RhPtBaO6 (space group P312) by DFT-r2SCAN → occupation n_2p per O atom 4.9, occupied O 2p band centre relative to the VBM -3.50 eV
AgMgLa (space group P-6m2) by DFT-r2SCAN → occupation n_5d per La atom 2.7, occupied La 5d band centre relative to EF -1.41 eV, occupation n_4f per La atom 0.1, occupied La 4f band centre relative to EF -1.04 eV, occupation n_4d per Ag atom 9.8, occupied Ag 4d band centre relative to EF -4.89 eV
Cs2AsS5 (space group P-1) by r2SCAN+rVV10 → occupation n_5p per Cs atom 6.0, occupied Cs 5p band centre relative to the VBM -7.51 eV, occupation n_4s per As atom 1.4, occupied As 4s band centre relative to the VBM -12.62 eV, occupation n_4p per As atom 2.8, occupation n_3p per S atom 4.6
Sc8GeP3Te4 (space group R-3m) by DFT-r2SCAN → occupation n_3p per P atom 4.1, occupied P 3p band centre relative to EF -3.46 eV, occupation n_5s per Te atom 1.7, occupied Te 5s band centre relative to EF -12.24 eV, occupation n_5p per Te atom 4.7, occupied Te 5p band centre relative to EF -3.85 eV
Cs2ThBrCl5 (space group I4mm) by r2SCAN+rVV10 → occupation n_5p per Cs atom 6.0, occupied Cs 5p band centre relative to the VBM -6.18 eV, occupation n_6d per Th atom 2.1, occupation n_5f per Th atom 0.7, occupied Th 5f band centre relative to the VBM -0.86 eV, occupation n_4p per Br atom 5.5
Pt3Ni4Ti (space group I4/mmm) by DFT-r2SCAN → occupation n_3d per Ti atom 2.9, occupied Ti 3d band centre relative to EF -2.81 eV, occupation n_3d per Ni atom 8.8, occupied Ni 3d band centre relative to EF -1.79 eV, occupation n_5d per Pt atom 9.0, occupied Pt 5d band centre relative to EF -3.89 eV
La2RhIrGe4 (space group Amm2) by DFT-r2SCAN → occupation n_5d per Ir atom 8.0, occupied Ir 5d band centre relative to EF -2.95 eV, occupation n_4s per Ge atom 1.4, occupied Ge 4s band centre relative to EF -8.90 eV, occupation n_4p per Ge atom 2.7, occupied Ge 4p band centre relative to EF -3.14 eV
Fe2Cr2TiZr (space group Cm) by DFT-r2SCAN → occupation n_4d per Zr atom 3.2, occupied Zr 4d band centre relative to EF -1.94 eV, occupation n_3d per Ti atom 2.8, occupied Ti 3d band centre relative to EF -1.68 eV, occupation n_3d per Cr atom 5.2, occupied Cr 3d band centre relative to EF -1.88 eV
ZnPu2Si3 (space group Fmmm) by DFT-r2SCAN → occupation n_6d per Pu atom 2.7, occupied Pu 6d band centre relative to EF -3.02 eV, occupation n_5f per Pu atom 5.4, occupied Pu 5f band centre relative to EF -1.05 eV, occupation n_3d per Zn atom 9.9, occupied Zn 3d band centre relative to EF -7.96 eV
ZnPt2Pa (space group R-3m) by DFT-r2SCAN → occupation n_3d per Zn atom 10, occupied Zn 3d band centre relative to EF -7.61 eV
β-Sb2Te3 by r2SCAN+rVV10 → occupation n_5p per Te atom 4.2, occupied Te 5p band centre relative to EF -3.27 eV
Cu2K2TeO6 (space group C2/m) by r2SCAN+U → occupation n_5p per Te atom 1.3, occupied Te 5p band centre relative to the VBM -5.35 eV, occupation n_2p per O atom 5.1, occupied O 2p band centre relative to the VBM -2.57 eV
GaRh5Sc4 (space group P4/mmm) by DFT-r2SCAN → occupation n_4p per Ga atom 2.2, occupied Ga 4p band centre relative to EF -3.97 eV
La3Si2O7Cl3 (space group P21) by DFT-r2SCAN → occupation n_2p per O atom 5.0, occupied O 2p band centre relative to the VBM -2.20 eV, occupation n_3p per Cl atom 5.4, occupied Cl 3p band centre relative to the VBM -1.32 eV
ZnCo3B2 (space group C2/m) by DFT-r2SCAN → occupation n_3d per Co atom 7.9, occupied Co 3d band centre relative to EF -2.42 eV, occupation n_3d per Zn atom 10, occupied Zn 3d band centre relative to EF -7.47 eV, occupation n_2p per B atom 2.7, occupied B 2p band centre relative to EF -5.51 eV
MnH10C8O12 (space group P-1) by r2SCAN+U+rVV10 → occupation n_2p per O atom 4.8, occupied O 2p band centre relative to the VBM -5.05 eV
Ga4ZnLa5 (space group P4/mmm) by DFT-r2SCAN → occupation n_5d per La atom 2.3, occupied La 5d band centre relative to EF -1.80 eV, occupation n_4f per La atom 0.2, occupied La 4f band centre relative to EF -0.93 eV, occupation n_3d per Zn atom 9.9, occupied Zn 3d band centre relative to EF -7.17 eV
Eu5O10Se2I3 (space group C2/m) by DFT-r2SCAN → occupation n_5p per I atom 5.3, occupied I 5p band centre relative to EF -1.26 eV, occupation n_2p per O atom 4.8, occupied O 2p band centre relative to EF -3.16 eV
GaZnPdMg2 (space group P21/m) by DFT-r2SCAN → occupation n_4d per Pd atom 9.5, occupied Pd 4d band centre relative to EF -3.53 eV, occupation n_3d per Zn atom 10, occupied Zn 3d band centre relative to EF -7.67 eV, occupation n_4s per Ga atom 1.4, occupied Ga 4s band centre relative to EF -6.53 eV
Ga3PdY3 (space group C2/m) by DFT-r2SCAN → occupation n_4d per Y atom 1.9, occupied Y 4d band centre relative to EF -1.84 eV, occupation n_4d per Pd atom 9.2, occupied Pd 4d band centre relative to EF -3.34 eV, occupation n_4s per Ga atom 1.1, occupied Ga 4s band centre relative to EF -6.31 eV
TaZn3Ga3 (space group R-3m) by DFT-r2SCAN → occupation n_4p per Ga atom 2.4, occupied Ga 4p band centre relative to EF -4.42 eV
Cu2O5As (space group Pc) by DFT-r2SCAN → occupation n_3d per Cu atom 9.1, occupied Cu 3d band centre relative to the VBM -2.81 eV, occupation n_4s per As atom 0.5, occupied As 4s band centre relative to the VBM -9.78 eV, occupation n_4p per As atom 1.2, occupied As 4p band centre relative to the VBM -5.90 eV
Rh2Ca2Ge (space group C2/c) by DFT-r2SCAN → occupation n_4d per Rh atom 8.7, occupied Rh 4d band centre relative to EF -2.21 eV, occupation n_4s per Ge atom 1.6, occupied Ge 4s band centre relative to EF -8.92 eV, occupation n_4p per Ge atom 3.1, occupied Ge 4p band centre relative to EF -3.31 eV
Ga3Rh2MnTi3 (space group P-62m) by DFT-r2SCAN → occupation n_3d per Ti atom 2.9, occupied Ti 3d band centre relative to EF -2.12 eV, occupation n_3d per Mn atom 6.0, occupied Mn 3d band centre relative to EF -1.76 eV, occupation n_4d per Rh atom 8.3, occupied Rh 4d band centre relative to EF -3.05 eV
InYSrCl6 (space group P-31c) by r2SCAN+rVV10 → occupation n_4d per Y atom 1.6, occupation n_5s per In atom 2.0, occupied In 5s band centre relative to the VBM -1.81 eV, occupation n_5p per In atom 0.7, occupation n_3p per Cl atom 5.6, occupied Cl 3p band centre relative to the VBM -2.72 eV
Cu4Zr3Si4 (space group Immm) by DFT-r2SCAN → occupation n_4d per Zr atom 3.2, occupied Zr 4d band centre relative to EF -2.36 eV, occupation n_3d per Cu atom 9.7, occupied Cu 3d band centre relative to EF -4.08 eV, occupation n_3p per Si atom 3.3, occupied Si 3p band centre relative to EF -3.72 eV
Rb2Mo(O2)4 (space group P21/c) by DFT-r2SCAN → occupation n_4p per Rb atom 6.0, occupied Rb 4p band centre relative to the VBM -9.30 eV, occupation n_4d per Mo atom 3.2, occupied Mo 4d band centre relative to the VBM -4.48 eV, occupation n_2p per O atom 4.3, occupied O 2p band centre relative to the VBM -3.64 eV
GaZn2PtRh4 (space group P4/mmm) by DFT-r2SCAN → occupation n_4d per Rh atom 8.5, occupied Rh 4d band centre relative to EF -2.54 eV, occupation n_5d per Pt atom 8.9, occupied Pt 5d band centre relative to EF -3.44 eV, occupation n_3d per Zn atom 10, occupied Zn 3d band centre relative to EF -7.17 eV
Zn3Y3Ge (space group Imm2) by DFT-r2SCAN → occupation n_4d per Y atom 2.3, occupied Y 4d band centre relative to EF -1.65 eV, occupation n_3d per Zn atom 9.9, occupied Zn 3d band centre relative to EF -7.31 eV, occupation n_4s per Ge atom 1.5, occupied Ge 4s band centre relative to EF -8.80 eV
Ga2ZnRh (space group Cmcm) by DFT-r2SCAN → occupation n_4p per Ga atom 2.3, occupied Ga 4p band centre relative to EF -3.97 eV
GaCoLa2Sb (space group P4/mmm) by r2SCAN+rVV10 → occupation n_5d per La atom 2.2, occupied La 5d band centre relative to EF -2.58 eV, occupation n_4f per La atom 0.3, occupied La 4f band centre relative to EF -1.68 eV, occupation n_3d per Co atom 7.9, occupied Co 3d band centre relative to EF -2.15 eV
Bi2AuTe (space group R-3m) by r2SCAN+rVV10 → occupation n_5d per Au atom 9.6, occupied Au 5d band centre relative to EF -4.97 eV, occupation n_6s per Bi atom 1.9, occupied Bi 6s band centre relative to EF -11.03 eV, occupation n_6p per Bi atom 3.1, occupied Bi 6p band centre relative to EF -3.27 eV